Simulation summary

HfNiPdZn [I-4m2]
functional: r²SCAN
mean Bader charge (Hf): 1.63 e
mean Bader charge (Ni): -0.57 e
mean Bader charge (Pd): -1.01 e
mean Bader charge (Zn): -0.04 e

GaTi4SiC2 [P-6m2]
functional: r²SCAN
mean Bader charge (Ti): 1.53 e
mean Bader charge (Ga): -0.96 e
mean Bader charge (Si): -1.07 e
mean Bader charge (C): -2.03 e